Formula  Symmetry  System  Functional  Remark  m_e* [m0]
TiSi2C3  P3m1  -  LDA  doubtful  1.04
Al4CdO7  C2/c, monoclinic  [100] axis strained uniaxially by +1.2%  WC  -  0.40